Formula & Space group & System & Theory & Result \\
\hline
Cu$_{3}$TeS$_{3}$F & R3m & neutral native Cu interstitial, 32-atom cell, μ$_{i}$ = μ$_{i}$(pure element) & MACE-MPA-0 (machine-learned potential) & defect formation enthalpy ΔH$_{f}$ 0.63 eV \\
YPd$_{3}$Al$_{2}$ & P6$_{3}$/mmc & neutral missing Al atom, 36-atom simulation cell & hybrid DFT (HSE06) & density of electronic states g(E) within roughly 0.4 eV on either side of the Fermi level 0.362 states/eV per atom \\
In2SeS & Imm2 & neutral In vacancy (site 1 of 4), 32-atom cell, from the pure elements & PET-OMAD-S+D3(BJ) (machine-learned potential) & defect formation enthalpy ΔH$_{f}$ 2.19 eV \\
Pd$_{2}$Au$_{6}$Al & C2/m & - & DFT (r2SCAN) & unit cell dimension a 14.32 Å; b 2.935 Å; c 7.184 Å; ρ$_{calc}$ 15.87 g/cc; average nearest-neighbor distance 2.694 Å; angle between the a and c axes of the conventional cell 99.82 ° \\
Pt2B & P63/mmc & Fe substituting for Pt, 1 in 16 & hybrid DFT (HSE06) & density of electronic states g(E) within roughly 0.4 eV on either side of the Fermi level 0.383 states/eV per atom; spin polarization ratio near the Fermi energy -7.03 %; net spin magnetization integrated over the cell 3.535 μB; max. atomic spin moment m$_{s}$ 3.138 μB \\
Ca$_{4}$IrO$_{6}$ & R$\bar{3}$c & Sn atom occupying an Ir lattice site, 1 in every 4 substituted & DFT (r2SCAN) & substitutional energy -2.32 eV \\
A15 V3Sb & Pm-3n & - & BEEF-vdW & density of electronic states g(E) within roughly 0.4 eV on either side of the Fermi level 0.878 states/eV per atom \\
ZrTa2SiC4 & P3m1 & (11-20) surface, 8.4 Å film & DFT (PBEsol) & WF 3.67 eV \\
lithium metagallate & I$\bar{4}$2d & (110) surface, 7.9 Å thick film & DFT (PBEsol) & CBM depth below vacuum 3.63 eV \\
AuSiAs & P1 & - & DFT (r2SCAN) & unit cell dimension a 4.812 Å; b 4.818 Å; c 6.239 Å \\
tricalcium dinitride & P$\bar{3}$m1 & (10$\bar{1}$1) surface, 8.9 Å thick film & DFT (PBEsol) & specific surface energy 0.74 J m-2 \\
Sr$_{6}$HfO$_{8}$ & Fm$\bar{3}$m & - & DFT (PBEsol) & isotropic shear modulus μ (Hill approximation) 58.78 GPa; Young's modulus (Voigt–Reuss–Hill average) 145.8 GPa; single-crystal elastic constant C11 176.7 GPa; single-crystal elastic constant C12 51.92 GPa \\
copper disulphide & R$\bar{3}$m & neutral missing Cu atom, 24-atom simulation cell & PBEsol+DMFT & largest long-lived d-shell local moment in the paramagnetic state 0.020 μB; maximum instantaneous local moment of a d shell 0.493 μB \\
Hf3TiIr12 & P4/mmm & neutral Hf vacancy (site 2 of 2), 32-atom cell, from the pure elements & DFT (r2SCAN) & defect formation enthalpy ΔH$_{f}$ 6.24 eV \\
Ag$_{2}$BiSbSe$_{4}$ & Imma & (110) surface, 5.7 Å thick film & DFT (PBEsol) & valence band maximum below the vacuum level 4.55 eV \\
HgZn3Se4 & Pmn21 & Cd substituting for Zn (site 2 of 2), 4.17% Cd & hybrid DFT (HSE06) & theoretical width of the largest electronic gap close to E$_{F}$ 1.585 eV; theoretical E$_{LUMO}$ − E$_{HOMO}$ 1.585 eV \\